First-principles data

crystal & symmetry & case & functional & remark & formation energy [eV per atom] \\
\hline
ordered HfS0.25Se1.5Te0.25 & Cm & 2D slab, 1-layer-thick film & r2SCAN+D3(BJ) & - & -1.4 \\
Ga3AlN3P & Pm & - & GGA-PBEsol & - & -0.5 \\
intermetallic MgYZn & P-62m & - & PET-OMAD-S (machine-learned potential) & - & -0.3 \\
ordered Hg0.25Zn0.75S0.25Se0.75 & Cm & - & GGA-PBEsol & - & -0.6 \\
Y2Zn8InGa & Immm & - & PET-OMAD-S (machine-learned potential) & - & -0.3 \\
Mo3TaS6Te2 & Cm & - & HSE06+D3(BJ) & doubtful: it includes the strain energy of another functional's geometry & -0.9 \\
ordered Ba2PdTe0.5S0.5 & Imma & - & r²SCAN & - & -1.3 \\
strontium nickel copper silicide Sr2NiCu3Si2 & P3m1 & - & MACE-MPA-0 (machine-learned potential) & - & -0.4 \\
LaY3AgAu & I4/mmm & - & MACE-MPA-0 (machine-learned potential) & - & -0.4 \\
intermetallic LaRuSn & C2/m & - & PET-OMAD-S (machine-learned potential) & - & -0.6 \\
strontium gold nitride Sr2AuN & P2_1/m & - & GGA-PBEsol & - & -0.7 \\
Ti8Si2CN3 & Cm & - & GGA-PBEsol & - & -1.3 \\
intermetallic Ta3WMn2 & P4/mmm & - & SOGGA & doubtful: it includes the strain energy of another functional's geometry & -0.2 \\
ordered Sr0.5Ca0.5Ga & Amm2 & - & HSE & doubtful: it includes the strain energy of another functional's geometry & -0.4 \\
samarium scandium silicide SmScSi & I4/mmm & - & MACE-MPA-0 (machine-learned potential) & - & -0.6 \\
Sc5Sb4Te & I4/m & - & r²SCAN & - & -1.2 \\
Ca6Sc2N2Bi3Sb & C2 & - & optB88-vdW & doubtful: it includes the strain energy of another functional's geometry & -1.3 \\
Zn3Hg3Se3STe2 & Cm & - & HSE & - & -0.5 \\
iron cobalt boride FeCo2B & Pna2_1 & - & PET-OMat-S (machine-learned potential) & - & -0.2 \\
ordered Mg0.25Cd0.5Zn0.25O & Cm & - & MS-B86bl & doubtful: it includes the strain energy of another functional's geometry & -1.4 \\
Zr2O2TeS & Cm & - & r2SCAN+D3(BJ) & - & -2.4 \\
intermetallic Ta4Re3Ir & Pmmm & - & LDA & - & -0.4 \\
intermetallic ZrV2Ru3 & P4/mmm & - & SevenNet-0 (machine-learned potential) & - & -0.3 \\
LuHCl & R-3m & 2D slab, 1-layer-thick film & rVV10 & - & -1.4 \\